| Crystal | Symmetry | Theory | Remark | Result |
|---|---|---|---|---|
| monoclinic Cu3 Fe1 Pd6 | P21/m | DFT-r2SCAN | - | E_f -0.11 eV per atom |
| triclinic C16H24MgN2O8 | P-1 | r2SCAN+rVV10 | - | DOS effective mass md* of the conduction band 12 m₀; electron effective density of states (Nc) at room temperature 1.1e+21 cm⁻³; E_CB2 − E_CB1 0.01 eV; effective hole mass 35 m₀; hole DOS effective mass 19 m₀; effective density of states at the valence band edge at room temperature 2.1e+21 cm⁻³ |
| NdAuSn | P63mc | DFT-r2SCAN | - | mean atomic volume 25.0 Å3/atom |
| cubic Al1 Li2 Pd1 | F-43m | DFT-r2SCAN | - | E_f -0.51 eV per atom |
| tetragonal B1 Ba1 Cu1 O5 Sm1 | P4bm | r2SCAN+U | - | absolute value of eQV_zz/h at the copper nucleus 49.6 MHz; Cu NQR frequency ν_NQR (highest line) 24.9 MHz; electric field gradient Vzz at B 2.79 ×10²¹ V/m²; electric field gradient asymmetry η at the boron nucleus 0.04; absolute value of eQV_zz/h at the boron nucleus 2.73 MHz; B NQR frequency ν_NQR (highest line) 1.37 MHz |
| C7H8ClCuN3O2 | P-1 | r2SCAN+rVV10 | - | hole effective mass mh* at 16° to the [011] axis 40 m₀ |
| tetragonal As4 Be2 Ge1 Sn1 | I-4 | DFT-r2SCAN | - | elastic constant C16 0.2 GPa |
| orthorhombic Nb1 P1 Zr1 | Pnma | DFT-r2SCAN | - | absolute value of eQV_zz/h at the niobium nucleus 33.4 MHz; Nb NQR frequency ν_NQR (highest line) 5.57 MHz; electric field gradient Vzz at P 1.91 ×10²¹ V/m²; electric field gradient asymmetry η at the phosphorus nucleus 0.17 |
| triclinic C14H18N2O5 | P-1 | r2SCAN+rVV10 | - | mean Bader basin volume V_Bader of C 8.7 Å^3; mean Bader basin volume V_Bader of H 5.1 Å^3; mean Bader basin volume V_Bader of O 16.7 Å^3; mean Bader basin volume V_Bader of N 13.3 Å^3 |
| monoclinic Ba2 H1 O6 Ru1 | Cm | DFT-r2SCAN | - | effective mass of holes in the b direction 5.8 m₀; hole effective mass at 4° from the c* axis 8.4 m₀ |
| monoclinic C4 Nb2 Sc3 | C2/m | DFT-r2SCAN | - | lightness (L*) 71; a* coordinate in CIELAB color space 1; CIELAB b* (+ yellow, − blue) 6; CIELAB chroma C* 6 |
| monoclinic C8H18Cl4N2O4Pt | P21/c | r2SCAN+rVV10 shifted to the HSE06 gap | - | long-wavelength limit of the optical refractive index n∞ 1.74; ion-clamped dielectric constant 3.02; index of refraction at 589 nm 1.76; optical birefringence (λ → ∞) 0.085; birefringence Δn at 589 nm 0.094; Abbe value 38 |
| tetragonal B1 Gd1 Ir1 N1 | P4/nmm | DFT-r2SCAN | - | nearest-neighbour B–N distance 1.50 Å; nearest-neighbour Ir–B distance 2.20 Å; nearest-neighbour Gd–N distance 2.32 Å |
| hexagonal As2 Co1 Hf3 Zr3 | P-62m | DFT-r2SCAN | - | absolute value of eQV_zz/h at the zirconium nucleus 22.9 MHz; Zr NQR frequency ν_NQR (highest line) 6.17 MHz; electric field gradient Vzz at Co 8.96 ×10²¹ V/m²; electric field gradient asymmetry η at the cobalt nucleus 0.00; absolute value of eQV_zz/h at the cobalt nucleus 91.0 MHz; Co NQR frequency ν_NQR (highest line) 19.5 MHz |
| monoclinic C4 Nb1 Sc2 U1 | P2/m | DFT-r2SCAN | - | interband part of Im ε(ω) at a photon energy of 0.5 eV 7.7; interband part of Im ε(ω) at a photon energy of 0.75 eV 7.3; interband part of Im ε(ω) at a photon energy of 1 eV 11; interband part of Im ε(ω) at a photon energy of 1.25 eV 17; interband part of Im ε(ω) at a photon energy of 1.5 eV 17; interband part of Im ε(ω) at a photon energy of 2 eV 15 |
| orthorhombic Ag5 O4 Si1 | Pnnm | r2SCAN + SOC | - | magnitude of the valence-band spin splitting 0.00 meV; VB spin-splitting coefficient α 0.00 eV Å; conduction-band spin splitting 0.00 meV; SOC-induced spin-splitting parameter α (conduction band) 0.00 eV Å |
| rhombohedral Cu3 S3 Te1 V1 | R3m | r2SCAN shifted to the HSE06 gap | - | long-wavelength limit of the optical refractive index n∞ 2.85; ion-clamped dielectric constant 8.13; index of refraction at 589 nm 3.59; optical birefringence (λ → ∞) 0.119; birefringence Δn at 589 nm 0.261; optical absorption edge at 1 μm⁻¹ (direct transitions only) 2.16 eV |
| ThAgPO | P4/nmm | DFT-r2SCAN | - | DOS effective mass md* of the conduction band 0.25 m₀; electron effective density of states (Nc) at room temperature 3.2e+18 cm⁻³; E_CB2 − E_CB1 0.75 eV; effective hole mass 0.26 m₀; hole DOS effective mass 0.54 m₀; effective density of states at the valence band edge at room temperature 9.9e+18 cm⁻³ |
| hexagonal strontium oxychloride | P63mc | r2SCAN+rVV10 | - | oxygen 2p occupation number per atom 5.4; occupied O 2p band centre relative to the VBM -0.17 eV; chlorine 3p occupation number per atom 5.8; occupied Cl 3p band centre relative to the VBM -2.07 eV |
| tetragonal Ta1 Zn4 Zr5 | P4/mmm | DFT-r2SCAN | - | Zr 4d partial density of states at the Fermi level per eV per Zr atom 0.66; Ta 5d partial density of states at the Fermi level per eV per Ta atom 1.15; Zn 3d partial density of states at the Fermi level per eV per Zn atom 0.010 |
| CrAu2 | C2/m | DFT-r2SCAN | - | net magnetization 0.00 μB per atom |
| trigonal Ge1 In1 Ir1 O6 | P-31c | DFT-r2SCAN | - | bulk modulus B 186 GPa |
| DyCu4Ag | F-43m | DFT-r2SCAN | metallic, and in good metals electrons carry most of the heat | Wiedemann–Franz electronic thermal conductivity at room temperature 24 W/(m K); K/G 2.84; longitudinal sound velocity vL 4.26 km/s; shear wave velocity 2.09 km/s; Debye-averaged speed of sound 2.35 km/s; Debye temperature θD 285 K; κph,min 0.78 W/(m K) |
| orthorhombic Mg14 Mn1 Y1 | Amm2 | DFT-r2SCAN | - | nearest-neighbour Mg–Mn distance 3.05 Å; Mg–Mg nearest-neighbor distance 3.08 Å; nearest-neighbour Y–Mn distance 3.18 Å |